Computed values

| crystal | symmetry | case | functional | remark | result |
|---|---|---|---|---|---|
| monoclinic HfO2 | P21/c | Si on Hf's site, charge +1, spin 1/2, about C1 symmetry, nucleus: Hf with 7 O at 2.03 to 2.27 Å, 2.15 Å from the atom with the most spin | DD-PBE0 on HSE06 geometries | the isotropic part lacks core polarization | isotropic component of the ¹⁷⁷Hf hyperfine tensor -7.87 MHz; ¹⁷⁷Hf dipolar HFC A_dip (A∥ = A_iso + 2A_dip) 0.70 MHz |
| SiO2/4H-SiC(11-20) | - | C atom (bonded to 1 H at 1.10 Å and 3 Si at 1.83 to 1.86 Å; 0.8 Å into the 4H-SiC from the interface) in a stack | HSE06 ΔSCF | atoms' shifts narrowly missed their lab check; one small model of the interface | C 1s core-electron binding energy shift (ΔCEBE), with the 4H-SiC interior average set to zero -0.01 eV |